Within LAK on r2SCAN geometries, an O atom (bonded to 3 Ga; 2.96 Å from the defect) at an O vacancy (charge +2; the missing O was bonded to 3 Ga; nearest metals Ga at 1.8 Å, Ga at 2.3 Å, Ga at 2.4 Å, Ga at 2.5 Å and In at 3.5 Å) in amorphous In-Ga-O with In:Ga = 1:5 (remark: such values missed their lab check; a learned potential made the glass) is found to have an electric quadrupole coupling constant C_Q of the O-17 nucleus of 5.66 MHz. An O atom (bonded to 1 In, 1 Ga and 2 Zn; to 1 In, 1 Ga and 1 Zn without the defect; 3.17 Å from the defect) at an O vacancy holding two H (charge +2; as one H on metal and a hydroxyl; the missing O was bonded to 2 In and 1 Ga; nearest metals Ga at 1.7 Å, In at 2.3 Å, In at 2.9 Å, In at 3.3 Å and Zn at 3.4 Å) in amorphous indium gallium zinc oxide with an atomic ratio of In:Ga:Zn = 3:1:1 was studied in HSE06 on r2SCAN geometries (remark: such values missed their lab check; a learned potential made the glass; includes a lasting rearrangement of the glass), where its electric quadrupole coupling constant C_Q of the O-17 nucleus equals -4.36 MHz.